DFT results

Q: What does GGA-PBEsol give for a freestanding sheet of Cd2Mg2I5Cl3?
A: The energy of mixing from MgCdCl4 and MgCdI4 as such sheets is 6.549 meV/atom.

Task: estimate the r²SCAN result for a neutral interstitial hydrogen atom in TiBaSi3O9 (P-6c2, No. 188) (28-atom host supercell, chemical potentials taken from the elemental phases).
Answer: formation energy 1.6 eV